Calculated properties

r2SCAN-D4//ωB97X-D3(BJ) predicts that the gas-phase MoO2Br2 + SiCl3 abstraction product complex before separation into MoO2Br and SiBrCl3 (doublet) (remark: not checked against measurements) has a relative enthalpy ΔH at 298 K (isolated reactants taken as zero) of -35.1 kJ/mol.
rev-vdW-DF2 gives BHBr(ads) on Mo(110) a net Bader charge of the adsorbate of -0.73 e, a work-function difference between the surface with and without the adsorbate, one adsorbate per 1.12 nm² of -0.14 eV and a highest harmonic vibrational frequency of the adsorbate of 2023 cm⁻¹.
ωB97M-V without VV10//ωB97X-D3(BJ) predicts that gaseous Ru(Me-amd)(CO)2 (name: dicarbonyl(N,N'-dimethylacetamidinato)ruthenium) has a magnitude of the dipole moment of 4.00 D.
r2SCAN meta-GGA predicts that interstitial H in amorphous In-Ga oxide (In:Ga = 1:1) (charge +1, as a hydroxyl whose O is bonded to In at 2.13 Å, In at 2.16 Å, Ga at 2.28 Å, with the next O 1.85 Å from H) (remark: a learned potential made the glass; this method's wavenumbers just missed their lab check) has a harmonic vibrational frequency of the O-H stretch of 3333 cm⁻¹, an O-H bond length of 0.985 Å and a net atomic charge of H from Bader analysis of 0.63 e.
r2SCAN meta-GGA predicts that an O atom (bonded to 1 In and 3 Zn; 3.03 Å from the defect) at an O vacancy (charge +2; the missing O was bonded to 1 Ga and 3 Zn; nearest metals Zn at 1.8 Å, Zn at 2.3 Å, Zn at 2.3 Å, Ga at 2.3 Å and Ga at 3.2 Å) in amorphous 1:1:4 indium-gallium-zinc oxide (remark: not checked against measurements; a learned potential made the glass; includes a lasting rearrangement of the glass; without the cell's charged background, about 0.2 eV higher per unit of positive charge; with the core hole its sign may differ) has an initial-state O 1s core-level binding energy shift relative to the O average in the defect-free film of 0.28 eV and an initial-state oxygen 1s core-electron binding energy minus that of the same atom without the defect of 0.52 eV.
PBE0-D3(BJ)//ωB97X-D3(BJ) predicts that the gas-phase dissociative ionization e⁻ + SnCl3(OEt) → SnCl3 + OEt⁺ (rearranged) + 2 e⁻ (remark: not checked against measurements) has a thermochemical reaction threshold ΔE(0 K) of 9.24 eV.
transition-state theory on optB88-vdW//r2SCAN+rVV10 gives CF3C2H4SH adsorbed on bare Cu(111) (0.88 nm² cell, gas at 10 Pa) (remark: not checked against measurements) a common logarithm of the fraction of sites occupied by the intact molecule at equilibrium at 250 °C, disregarding reactions of -6.1.
transition-state theory on PBEsol with r2SCAN+rVV10's prefactor gives a single Ru adatom on W(110) with Si in a quarter of its top layer (remark: not checked against measurements; the added element's arrangement is assumed) a k_hop per path along the easiest direction (T = 25 °C) of 2.5e-07 s⁻¹, a k_hop per path along the easiest direction (T = 100 °C) of 0.0017 s⁻¹, a k_hop per path along the easiest direction (T = 250 °C) of 41 s⁻¹ and a k_hop per path along the easiest direction (T = 400 °C) of 11000 s⁻¹.
RPBE-D3//r2SCAN+rVV10 predicts that ZrCp(NMe2)3 adsorbed on amorphous Al2O3 with 7.2 OH per nm² (coverage 0.45 per nm², reacted: ZrC11H24N3 (with H from the surface, on O)) (remark: not checked against measurements; one small patch, and a learned potential made the glass; the surface is metastable, as it has a lower form; other products may be lower) has an E_ads for reactive adsorption from the gas phase (negative if exothermic) of -2.34 eV.
optB86b-vdW on r2SCAN geometries predicts that Ta diffusion by exchange with a vacancy in nickel monoaluminide in Pm-3m (on Ni's site, paired with a vacancy of Ni) (remark: not checked against measurements) has an impurity–vacancy binding energy (positive if attractive) of 0.17 eV.
transition-state theory on ωB97M-V//r2SCAN+rVV10 gives the reaction O-[C4H12NSi]* + Hf(NMe2)4 → O-Hf(NMe2)3* + [C4H12NSi]NMe2 (Hf(NMe2)4 = tetrakis(dimethylamido)hafnium) at a full inhibitor layer of bis(dimethylamino)dimethylsilane (bound by SiMe2(NMe2)2 + H* → SiC4H12N* + C2H7N; 2.0 per nm²), less one molecule per cell, on beta-Si3N4 (0001) with 6.0 OH and 6.0 NH groups per nm² (1.50 nm² cell, gas at 10 Pa) (remark: not checked against measurements; a structure isn't fully relaxed; an upper limit; from a constrained structure, not a true saddle; the final products' energy is unknown; the slab has a lower form; the true top may be higher; with estimated vibrations) a common logarithm of the net per-site reaction rate in s⁻¹ at 150 °C, competition from other reactions ignored of -12.9, a common logarithm of the net per-site reaction rate in s⁻¹ at 250 °C, competition from other reactions ignored of -11.3 and a common logarithm of the net per-site reaction rate in s⁻¹ at 350 °C, competition from other reactions ignored of -10.1.
rev-vdW-DF2//r2SCAN+rVV10 gives the reaction O-H* + Sn(NMe2)4 → O-Sn(NMe2)3* + HNMe2 (first ligand exchange) on hydroxylated monoclinic HfO2(-111) with 2.3×10¹⁴ cm⁻² terminal and 2.3×10¹⁴ cm⁻² bridging OH groups (1.31 nm² cell) (remark: r2SCAN+rVV10 missed its lab check on barriers) an energy barrier measured from the adsorbed state of 0.05 eV, a TS energy vs. separated reactants of -1.76 eV, a reverse reaction barrier relative to the adsorbed product state of 0.80 eV and an effective energy barrier including the desorption step (largest climb from any state to any later state) of 0.59 eV.
B2GP-PLYP-D3(BJ)//ωB97X-D3(BJ) gives gaseous Mg(allyl)2 (name: bis(allyl)magnesium) (remark: not checked against measurements) a vertical IE of 7.68 eV, an adiabatic ionization energy of 7.20 eV, an adiabatic electron affinity (AEA) for forming the rearranged anion of 0.32 eV and a vertical detachment energy (VDE) of the structurally rearranged anion of 1.06 eV.
GGA-PBEsol predicts that polar orthorhombic (Pca21) HfO2 with Dy on 18.8% of the cation sites and compensating vacancies on 4.69% of the O sites (stress-free, one quasi-random Hf26Dy6O61 cell) (remark: not checked against measurements; the polar phase is strongly distorted) has a unit-cell edge length a of 5.206 Å, a cell parameter b of 5.097 Å and a cell length c of 5.120 Å.
transition-state theory on optB88-vdW//r2SCAN+rVV10 predicts that (cyclopentadienyl)trimethoxohafnium adsorbed on H-passivated Si(100)-2×1 with each dimer atom bonded to one H (1.18 nm² cell) (remark: not checked against measurements) has a log10 k_des (k_des in s⁻¹) for desorption of the intact molecule at 150 °C of 12.0.
rev-vdW-DF2 predicts that an adatom of Sc on free-standing monolayer h-BN (remark: not checked against measurements) has a binding energy of the free neutral atom to the sheet (positive if bound) of 0.56 eV.